First-principles data

Within AMSET without the carriers' screening of phonons (r2SCAN's bands fitted to HSE06's, with spin-orbit coupling), CuGePS in Pca2_1, No. 29 (temperature: 600, bands: hse06, carriers: electrons, doping: 19) is found to have a polar optical phonon scattering rate of electrons in the pure crystal at 600 K of 29.8 per ps and an AMSET thermopower at n = 10¹⁹ cm⁻³ and T = 600 K of -436 uV/K.